First-principles data

Within DFT (r2SCAN), AgLa$_{2}$O$_{4}$ (#14) is found to have a formation energy of -2.55 eV/atom.
AlGa$_{3}$O$_{3}$ (#12) was studied in DFT (r2SCAN), where its formation energy equals -1.78 eV/atom.
Within r²SCAN+rVV10, Ga$_{2}$Ge$_{3}$Bi$_{5}$ (#11) is found to have a formation energy of 0.07 eV/atom.
Li2MnPd3 (R-3m) was studied in DFT (r2SCAN), where its formation energy equals -0.37 eV/atom.
Be2AlPN4 (Pmn21) was studied in DFT (r2SCAN), where its formation energy equals -1.30 eV/atom.
Within DFT (r2SCAN), Ba$_{2}$SiSb$_{6}$ (#11) is found to have a formation energy of -0.49 eV/atom.
PdNbTa (#129) was studied in DFT (r2SCAN), where its formation energy equals -0.27 eV/atom.
Within DFT (r2SCAN), Pd$_{3}$NiFe$_{4}$ (#139) is found to have a formation energy of -0.09 eV/atom.